a-InGaO (In:Ga = 2:1), In atom (bonded to 6 O at 2.14 to 2.21 Å), pristine, quenched model 2; HSE06 on r2SCAN geometries (remark: such values missed their lab check, which had only other elements; a learned potential made the glass); nuclear quadrupole interaction constant C_Q(¹¹⁵In) -96 MHz
amorphous InGaZnO4, In atom (neighbours O at 2.05, 2.11, 2.15, 2.17 and 2.20 Å; nearest metal Zn at 3.01 Å; 2.26 Å from the defect) at an O vacancy (charge +2; the missing O was bonded to 2 In, 1 Ga and 1 Zn; nearest metals In at 2.3 Å, In at 2.3 Å, Zn at 2.5 Å, Ga at 2.9 Å and Ga at 3.2 Å); LAK on r2SCAN geometries (remark: such values missed their lab check, which had only other elements; a learned potential made the glass); nuclear quadrupole interaction constant C_Q(¹¹⁵In) 317 MHz; quadrupole asymmetry parameter η 0.60
a-InZnO (In:Zn = 5:1), In atom (bonded to 5 O; 3.26 Å from the defect) at interstitial H (charge +1; as a hydroxyl; nearest metals In at 2.4 Å, In at 2.5 Å, In at 2.6 Å, In at 2.8 Å and In at 3.3 Å); LAK on r2SCAN geometries (remark: such values missed their lab check, which had only other elements; a learned potential made the glass); nuclear quadrupole interaction constant C_Q(¹¹⁵In) 77 MHz
amorphous In2O3, In atom (bonded to 5 O; to 6 O without the defect; 2.52 Å from the defect) at an O vacancy holding two H (charge +2; as one H on metal and a hydroxyl; the missing O was bonded to 4 In; nearest metals In at 1.9 Å, In at 2.2 Å, In at 2.3 Å, In at 2.5 Å and In at 3.7 Å); LAK on r2SCAN geometries (remark: such values missed their lab check, which had only other elements; a learned potential made the glass); nuclear quadrupole interaction constant C_Q(¹¹⁵In) -278 MHz
amorphous InGaZnO_x (In/Ga/Zn molar ratio 2/1/1), In atom (bonded to 6 O; 3.60 Å from the defect) at interstitial H (charge -1; as H on metal; nearest metals Ga at 1.6 Å, Zn at 2.4 Å, In at 2.7 Å, In at 3.3 Å and In at 3.3 Å); HSE06 on r2SCAN geometries (remark: such values missed their lab check, which had only other elements; a learned potential made the glass; usually not the lowest form at this charge); nuclear quadrupole interaction constant C_Q(¹¹⁵In) -179 MHz
amorphous InGaZnO_x (In/Ga/Zn molar ratio 1/3/2), In atom (bonded to 5 O; 2.69 Å from the defect) at an O vacancy (charge 0; the missing O was bonded to 1 In and 2 Ga; nearest metals Ga at 1.5 Å, Ga at 1.6 Å, In at 2.7 Å, Zn at 3.3 Å and In at 3.5 Å); LAK on r2SCAN geometries (remark: such values missed their lab check, which had only other elements; a learned potential made the glass); nuclear quadrupole interaction constant C_Q(¹¹⁵In) 428 MHz
a-InZnO (In:Zn = 1:5), In atom (bonded to 5 O; 2.66 Å from the defect) at an O vacancy holding two H (charge +2; as one H on metal and a hydroxyl; the missing O was bonded to 3 In; nearest metals In at 2.1 Å, In at 2.2 Å, In at 2.9 Å, Zn at 3.5 Å and In at 3.6 Å); HSE06 on r2SCAN geometries (remark: such values missed their lab check, which had only other elements; a learned potential made the glass); nuclear quadrupole interaction constant C_Q(¹¹⁵In) -298 MHz
a-InZnO (In:Zn = 2:1), In atom (bonded to 5 O at 2.04 to 2.23 Å), pristine, quenched model 1; r2SCAN with semicore states (remark: such values missed their lab check, which had only other elements; a learned potential made the glass; the sign means little, as η is near 1); nuclear quadrupole interaction constant C_Q(¹¹⁵In) -273 MHz
amorphous In-Ga-Zn oxide (In:Ga:Zn = 5:1:6), In atom (bonded to 5 O at 2.13 to 2.54 Å), defect-free, quenched sample 2; r2SCAN with semicore states (remark: such values missed their lab check, which had only other elements; a learned potential made the glass); nuclear quadrupole interaction constant C_Q(¹¹⁵In) -198 MHz
amorphous InGaZnO_x (In/Ga/Zn molar ratio 2/2/1), In atom (bonded to 5 O; to 6 O without the defect; 3.29 Å from the defect) at interstitial H (charge -1; as a hydroxyl; nearest metals Ga at 2.4 Å, Zn at 2.4 Å, Ga at 2.6 Å, In at 2.8 Å and Zn at 2.9 Å); r²SCAN (remark: such values missed their lab check, which had only other elements; a learned potential made the glass; it may ionize in a larger cell; metals trap two of the electrons, and in HSE06 such forms are almost never as stable as charge +1); nuclear quadrupole interaction constant C_Q(¹¹⁵In) 275 MHz; quadrupole asymmetry parameter η 0.52
amorphous InGaZnO_x (In/Ga/Zn molar ratio 4/1/1), In atom (bonded to 6 O; 3.92 Å from the defect) at an O vacancy (charge 0; the missing O was bonded to 4 In; nearest metals In at 1.6 Å, In at 2.0 Å, In at 2.2 Å, In at 2.6 Å and Ga at 3.7 Å); HSE06 on r2SCAN geometries (remark: such values missed their lab check, which had only other elements; a learned potential made the glass; it may ionize in a larger cell); nuclear quadrupole interaction constant C_Q(¹¹⁵In) 274 MHz
amorphous InGaZnO_x (In/Ga/Zn molar ratio 10/1/1), In atom (bonded to 6 O; 3.72 Å from the defect) at interstitial H (charge +1; as a hydroxyl; nearest metals In at 2.6 Å, In at 2.6 Å, Ga at 2.7 Å, In at 3.1 Å and Zn at 3.2 Å); LAK on r2SCAN geometries (remark: such values missed their lab check, which had only other elements; a learned potential made the glass); nuclear quadrupole interaction constant C_Q(¹¹⁵In) -127 MHz
amorphous InGaZnO_x (In/Ga/Zn molar ratio 2/1/2), In atom (bonded to 6 O at 2.07 to 2.64 Å), pristine, quenched model 4; r2SCAN with semicore states (remark: such values missed their lab check, which had only other elements; a learned potential made the glass); nuclear quadrupole interaction constant C_Q(¹¹⁵In) 174 MHz
amorphous In-Ga oxide (In:Ga = 3:1), In atom (bonded to 5 O; to 6 O without the defect; 2.28 Å from the defect) at an O vacancy (charge +2; the missing O was bonded to 3 In; nearest metals In at 2.3 Å, In at 2.5 Å, In at 2.6 Å, In at 2.6 Å and Ga at 3.5 Å); LAK on r2SCAN geometries (remark: such values missed their lab check, which had only other elements; a learned potential made the glass); nuclear quadrupole interaction constant C_Q(¹¹⁵In) -191 MHz
amorphous InGaZnO_x (In/Ga/Zn molar ratio 4/2/3), In atom (bonded to 5 O; 3.66 Å from the defect) at interstitial H (charge +1; as a hydroxyl; nearest metals Ga at 2.4 Å, In at 2.7 Å, Ga at 2.8 Å, In at 2.8 Å and In at 2.8 Å); r²SCAN (remark: such values missed their lab check, which had only other elements; a learned potential made the glass); nuclear quadrupole interaction constant C_Q(¹¹⁵In) 103 MHz; quadrupole asymmetry parameter η 0.76
amorphous InGaZnO_x (In/Ga/Zn molar ratio 3/1/1), In atom (bonded to 6 O at 2.10 to 2.31 Å), pristine, quenched model 1; LAK on r2SCAN geometries (remark: such values missed their lab check, which had only other elements; a learned potential made the glass; the sign means little, as η is near 1); nuclear quadrupole interaction constant C_Q(¹¹⁵In) -152 MHz